DFT results

Formula  Case  Method  Wiberg bond order (WBO) of the aluminum–nitrogen bond to the leaving group  IAO charge on the central Al atom [e]  Intrinsic atomic orbital (IAO) charge of the departing nitrogen [e]
second transition state of F⁻ attack on the AlN model cluster AlCl₂(H₂O)-NHAl(OH)₂(H₂O) in aqueous solution (Al–N cleavage pathway)  3 further explicit waters, etchant at 1 mol/L, a path on which the metal first binds the new group; at this point: Al-N breaks  ωB97M-V/SMD//B3LYP-D4  0.09  1.26  -1.08
the second transition state in the aqueous cleavage of the Al-N bond of Al(NH2)2(NH3)-NHAl(NH2)2(NH3) (a cluster model of AlN) by H2O2 (keeping its O-O bond)  3 further explicit waters, etchant at 1 mol/L, a path on which the metal first binds the new group; at this point: Al-N breaks  ωB97M-V/SMD//B3LYP-D4  0.11  1.39  -1.05